YScTe<sub>2</sub> (R-3m) was studied in r2SCAN+rVV10, where its abs. cross section per particle volume (small sphere in water, 400–700 nm) equals 24 μm²/μm³ and its abs. cross section per particle volume (small sphere in water, 700–1350 nm) equals 17 μm²/μm³.

Within r2SCAN+rVV10, KPbInCl<sub>6</sub> (P-31c) is found to have a ⟨V<sub>Bader</sub>⟩(K) of 21.7 Å^3, a ⟨V<sub>Bader</sub>⟩(Pb) of 24.8 Å^3, a ⟨V<sub>Bader</sub>⟩(In) of 13.6 Å^3 and a ⟨V<sub>Bader</sub>⟩(Cl) of 34.7 Å^3.